{"formula": "Fe5Pt4Pd", "sg": "P4/mmm", "xc": "r2SCAN meta-GGA", "density of states within about 0.2 eV of the Fermi level [states/eV per atom]": 0.609, "spin polarisation near the Fermi level [%]": -57.09, "largest spin moment on one atom [μB]": 3.288}
{"formula": "Ga7P4As3", "sg": "Cm", "case": "As_Ga^0 (site 7 of 7), 42-atom host supercell", "xc": "MVS", "calculated gap between filled and empty levels [eV]": 0.605}
{"formula": "MnCoSb", "sg": "Fm-3m", "xc": "PBEsol+DMFT", "largest lasting moment of a d shell in the paramagnet [μB]": 3.652, "largest instantaneous moment of a d shell [μB]": 3.774}
{"formula": "BiSO3F", "sg": "P21/m", "case": "(110)-oriented surface, film 7.6 angstroms in thickness", "xc": "SevenNet-0 (machine-learned potential)", "surface energy [J/m²]": 0.33}
{"formula": "Ca4GeS5", "sg": "I4", "case": "(100)-oriented surface, film 4.4 angstroms in thickness", "xc": "HSE06 hybrid DFT", "electron affinity [eV]": 2.73}
{"formula": "ordered In0.8Al0.2As0.6Sb0.4", "sg": "Cm", "case": "(010)-oriented surface, film 4.4 angstroms in thickness", "xc": "r2SCAN+D4", "ionization energy [eV]": 5.32}
{"formula": "Mg4Pd5Au", "sg": "P4/mmm", "case": "(110) surface, 4.5 Å film", "xc": "r2SCAN+rVV10", "surface energy [J/m²]": 1.33}
{"formula": "CsBF4 (cesium tetrafluoroborate)", "sg": "Pnma", "case": "(001)-oriented surface, film 11.5 angstroms in thickness", "xc": "HISS", "calculated band gap [eV]": 10.36}
{"formula": "Mo3Ir", "sg": "Pm-3n", "case": "Pt substituting for Ir, 1 in 8", "xc": "r2SCAN+SOC", "density of states within about 0.4 eV of the Fermi level [states/eV per atom]": 1.032}
{"formula": "MoCrAs3P", "sg": "Cm", "xc": "PET-OMat-S (machine-learned potential)", "transverse speed of sound in a polycrystal [km/s]": 3.435, "elastic Debye temperature [K]": 453.3}
{"formula": "ordered Hf0.375Zr0.5Ti0.125N", "sg": "Cm", "case": "N_i^0, supercell size: 48 atoms, reference: pure elements", "xc": "PET-OMAD-S (machine-learned potential)", "formation energy [eV]": 3.02}
{"formula": "YTiGe", "sg": "I4/mmm", "case": "V_Ge^0, 30-atom host supercell", "xc": "r2SCAN meta-GGA", "density of states within about 0.4 eV of the Fermi level [states/eV per atom]": 0.560, "spin polarisation near the Fermi level [%]": 22.67, "net spin moment of the cell [μB]": 19.95, "largest spin moment on one atom [μB]": 1.282}
{"formula": "enargite-type Cu3SbS4", "case": "Ta_Sb, substituted fraction x = 1/4", "xc": "vdW-DF2", "remark": "doubtful: it includes the strain energy of another functional's geometry", "substitution energy [eV]": -3.11}
{"formula": "ordered ScAs0.25Sb0.75", "sg": "Cmmm", "case": "Sn_Sb (site 2 of 2), substituted fraction x = 1/12", "xc": "HSE06 hybrid DFT", "remark": "doubtful: it includes the strain energy of another functional's geometry", "substitution energy [eV]": 1.40}
{"formula": "TiCo5", "sg": "Cmmm", "xc": "r2SCAN meta-GGA", "remark": "doubtful", "density of states within about 0.2 eV of the Fermi level [states/eV per atom]": 0.652, "spin polarisation near the Fermi level [%]": -52.86, "largest spin moment on one atom [μB]": 1.780}
{"formula": "ordered In0.2Ga0.8P", "sg": "R3m", "case": "V_P^0 (site 5 of 5), 30-atom host supercell", "xc": "BLYP+D3(BJ)", "calculated gap between filled and empty levels [eV]": 0.000}